Computed values

At the PBEsol level, Pb<sub>3</sub>Be<sub>3</sub>S<sub>2</sub>Se<sub>4</sub> in Cm (+0.75% [010] uniaxial strain) shows an E<sub>onset</sub> (α = 10 μm⁻¹) of 1.831 eV, a R(589 nm) of 33.39 %, an optical constant n at 589 nm of 3.611, an Im(ñ) at 589 nm of 0.650, an optical constant n at 193 nm of 1.635 and an Im(ñ) at 193 nm of 2.074.
According to HSE06, Al<sub>4</sub>B<sub>2</sub>N<sub>2</sub>As<sub>3</sub>P in P1 (at a pressure of 15 GPa) has an E<sub>onset</sub> (α = 10 μm⁻¹) of 3.254 eV, a R(589 nm) of 25.00 %, an optical constant n at 589 nm of 2.999, an Im(ñ) at 589 nm of 0.056, an optical constant n at 193 nm of 3.147 and an Im(ñ) at 193 nm of 2.293.
According to HSE06, Ca6W2N6O in R-3 has an E<sub>onset</sub> (α = 10 μm⁻¹) of 2.538 eV, a R(589 nm) of 21.15 %, an optical constant n at 589 nm of 2.703, an Im(ñ) at 589 nm of 0.000, an optical constant n at 193 nm of 2.260 and an Im(ñ) at 193 nm of 1.537.
According to PBEsol, Rb2In2As2O in C2/m has an E<sub>onset</sub> (α = 10 μm⁻¹) of 1.938 eV, a R(589 nm) of 34.70 %, an optical constant n at 589 nm of 3.664, an Im(ñ) at 589 nm of 0.833, an optical constant n at 193 nm of 1.105 and an Im(ñ) at 193 nm of 1.787.
According to PBEsol, the silver aluminum sulfide AgAlS<sub>2</sub> in R3m has an E<sub>onset</sub> (α = 10 μm⁻¹) of 2.795 eV, a R(589 nm) of 27.78 %, an optical constant n at 589 nm of 3.226, an Im(ñ) at 589 nm of 0.092, an optical constant n at 193 nm of 2.469 and an Im(ñ) at 193 nm of 2.008. When AgAlS2 (chalcopyrite, I-42d) is measured, the refractive index is 2.3.
According to B3LYP, cubic inverse perovskite Ca<sub>3</sub>GeO has an E<sub>onset</sub> (α = 10 μm⁻¹) of 1.446 eV, a R(589 nm) of 34.17 %, an optical constant n at 589 nm of 3.431, an Im(ñ) at 589 nm of 1.102, an optical constant n at 193 nm of 1.030 and an Im(ñ) at 193 nm of 1.724.
According to PBEsol, the calcium phosphide Ca<sub>3</sub>P<sub>2</sub> in P6<sub>3</sub>/mmc has an E<sub>onset</sub> (α = 10 μm⁻¹) of 2.198 eV, a R(589 nm) of 30.02 %, an optical constant n at 589 nm of 3.391, an Im(ñ) at 589 nm of 0.320, an optical constant n at 193 nm of 1.260 and an Im(ñ) at 193 nm of 1.672.
According to TASK, Al<sub>4</sub>GeO<sub>4</sub> in Cmc2<sub>1</sub> has an E<sub>onset</sub> (α = 10 μm⁻¹) of 5.291 eV, a R(589 nm) of 9.323 %, an optical constant n at 589 nm of 1.879, an Im(ñ) at 589 nm of 0.000, an optical constant n at 193 nm of 2.631 and an Im(ñ) at 193 nm of 1.276.
At the AK13 level, Tl<sub>3</sub>SeO<sub>3</sub>F<sub>3</sub> in R3m shows an E<sub>onset</sub> (α = 10 μm⁻¹) of 2.646 eV, a R(589 nm) of 13.53 %, an optical constant n at 589 nm of 2.164, an Im(ñ) at 589 nm of 0.000, an optical constant n at 193 nm of 2.273 and an Im(ñ) at 193 nm of 0.723.
According to HSE12, Ga<sub>2</sub>Al<sub>4</sub>Sb<sub>5</sub>P in P3m1 has an E<sub>onset</sub> (α = 10 μm⁻¹) of 2.785 eV, a R(589 nm) of 31.79 %, an optical constant n at 589 nm of 3.581, an Im(ñ) at 589 nm of 0.118, an optical constant n at 193 nm of 1.155 and an Im(ñ) at 193 nm of 2.826.
According to PBEsol, Mg2CdO3 in P2/m has an E<sub>onset</sub> (α = 10 μm⁻¹) of 3.304 eV, a R(589 nm) of 13.85 %, an optical constant n at 589 nm of 2.186, an Im(ñ) at 589 nm of 0.008, an optical constant n at 193 nm of 1.901 and an Im(ñ) at 193 nm of 0.721.
According to OFR2, C<sub>3</sub>H<sub>3</sub>BrO<sub>2</sub> in Cmc2<sub>1</sub> (at a pressure of 3 GPa) has an E<sub>onset</sub> (α = 10 μm⁻¹) of 2.892 eV, a R(589 nm) of 14.03 %, an optical constant n at 589 nm of 2.198, an Im(ñ) at 589 nm of 0.000, an optical constant n at 193 nm of 1.522 and an Im(ñ) at 193 nm of 0.531.